DFT results

## KNaCdS2 [#119]
DFT (LDA) results
remark: without LO-TO splitting
ω_max(Γ): 308 1/cm

## ReRhCoSi [#216], in the MnRhCoSi lattice
MACE-MPA-0 (machine-learned potential) results
remark: without LO-TO splitting
ω_max(Γ): 235 1/cm